First-principles data

DFT-PBE predicts that an AuCu<sub>2</sub>(11-20) slab in P-3m1, trigonal (film 5.6 angstroms in thickness) (remark: doubtful) has a density of states within about 0.2 eV of the Fermi energy of 0.440 states/eV per atom.

WC gives cubic YSn<sub>3</sub> (remark: doubtful) a density of states within about 0.2 eV of the Fermi energy of 0.504 states/eV per atom and an average band velocity magnitude at E<sub>F</sub> of 6.955 10⁵ m/s.

DFT-PBE gives PtNiGe in I-4m2, tetragonal a density of states within about 0.2 eV of the Fermi energy of 0.327 states/eV per atom and an average band velocity magnitude at E<sub>F</sub> of 8.228 10⁵ m/s.

DFT-PBEsol predicts that a PtNiSi<sub>2</sub>(1 1 0) slab in P4mm, tetragonal (film 4.6 angstroms in thickness) has a density of states within about 0.2 eV of the Fermi energy of 0.239 states/eV per atom.

vdW-DF-cx gives a two-dimensional crystal of niobium(IV) selenide in P6<sub>3</sub>/mmc, hexagonal (number of layers: 2) a density of states within about 0.2 eV of the Fermi energy of 0.894 states/eV per atom.

DFT-PBEsol gives a CoNi(10-10) slab in R-3m, rhombohedral (film 4.9 angstroms in thickness) a density of states within about 0.2 eV of the Fermi energy of 1.400 states/eV per atom, a spin polarization near the Fermi level of -77.26 % and a highest spin moment of any atom of 1.862 μ_B.

DFT-PBEsol predicts that the (001) surface of HfTi4N5 in Immm (22.7 Å film) has a density of states within about 0.2 eV of the Fermi energy of 0.424 states/eV per atom.

DFT-PBE gives a film with its surfaces parallel to the (10-10) planes of titanium(II) sulfide (roughly 8 Å in thickness, outermost S sites occupied by Se) a density of states within about 0.2 eV of the Fermi energy of 0.913 states/eV per atom, a spin polarization near the Fermi level of 18.53 % and a highest spin moment of any atom of 0.496 μ_B.

DFT-PBE gives an Ag<sub>2</sub>Cu<sub>2</sub>Al(11-20) slab in R3m, rhombohedral (film 8.4 angstroms in thickness) (remark: doubtful) a density of states within about 0.2 eV of the Fermi energy of 0.348 states/eV per atom.

DFT (LDA) gives a chromium metal(0 0 1) slab in Im-3m, cubic (film 12.7 angstroms in thickness) (remark: doubtful) a density of states within about 0.2 eV of the Fermi energy of 0.867 states/eV per atom, a spin polarization near the Fermi level of -0.92 % and a highest spin moment of any atom of 1.612 μ_B.

DFT-PBEsol gives a SrFe<sub>2</sub>O<sub>3</sub>(1 0 0) slab in Cmmm, orthorhombic (film 3.8 angstroms in thickness) (remark: doubtful) a density of states within about 0.2 eV of the Fermi energy of 0.615 states/eV per atom and a spin polarization near the Fermi level of -93.60 %.

DFT-PBE gives HfZr<sub>2</sub>N<sub>3</sub> in P-3m1, trigonal a density of states within about 0.2 eV of the Fermi energy of 0.296 states/eV per atom.

DFT-PBE predicts that a Pt<sub>5</sub>NiGe<sub>3</sub>Si(0 1 0) slab in Amm2, orthorhombic (film 6.9 angstroms in thickness) has a density of states within about 0.2 eV of the Fermi energy of 0.463 states/eV per atom.

DFT-PBEsol gives a manganese monosulfide(1 1 0) slab in Fm-3m, cubic (film 5.1 angstroms in thickness) a density of states within about 0.2 eV of the Fermi energy of 0.801 states/eV per atom, a spin polarization near the Fermi level of -46.91 % and a highest spin moment of any atom of 3.569 μ_B.

PW91 gives a two-dimensional crystal of TiSnS<sub>2</sub>Se<sub>2</sub> in P2/m, monoclinic (1 monolayer) a density of states within about 0.2 eV of the Fermi energy of 0.218 states/eV per atom.

DFT (LDA) predicts that the (010) surface of CoWP in Pnma (3.8 Å film) has a density of states within about 0.2 eV of the Fermi energy of 1.048 states/eV per atom.

DFT-PBE predicts that gallium(III) antimonide in P4/mmm, tetragonal has a density of states within about 0.2 eV of the Fermi energy of 0.414 states/eV per atom.

DFT-PBE predicts that a film with its surfaces parallel to the (001) planes of rhodium monogermanide (around 10 Å in thickness) has a density of states within about 0.2 eV of the Fermi energy of 0.558 states/eV per atom.

DFT-PBE predicts that a Ni<sub>2</sub>GeSi(1 0 0) slab in Pmn2<sub>1</sub>, orthorhombic (film 10.2 angstroms in thickness) has a density of states within about 0.2 eV of the Fermi energy of 0.392 states/eV per atom.

DFT-r2SCAN gives B2 MgY a density of states within about 0.2 eV of the Fermi energy of 1.137 states/eV per atom and an average band velocity magnitude at E<sub>F</sub> of 3.547 10⁵ m/s.

DFT-PBE gives the (10-10) surface of VTaC2 in R-3m (3.6 Å film) a density of states within about 0.2 eV of the Fermi energy of 0.600 states/eV per atom.

DFT (LDA) gives a two-dimensional crystal of Ge<sub>2</sub>P<sub>2</sub>Te in P-3m1, trigonal (number of layers: 2) a density of states within about 0.2 eV of the Fermi energy of 0.384 states/eV per atom.

DFT-r2SCAN predicts that a film with its surfaces parallel to the (0001) planes of Mg<sub>3</sub>Sn (roughly 10 Å in thickness, outermost Mg sites occupied by Cd) has a density of states within about 0.2 eV of the Fermi energy of 0.356 states/eV per atom.

DFT-PBE predicts that a B2 CoFe(1 1 0) slab in Pm-3m, cubic (film 8.0 angstroms in thickness) has a density of states within about 0.2 eV of the Fermi energy of 0.679 states/eV per atom, a spin polarization near the Fermi level of -54.35 % and a highest spin moment of any atom of 2.913 μ_B.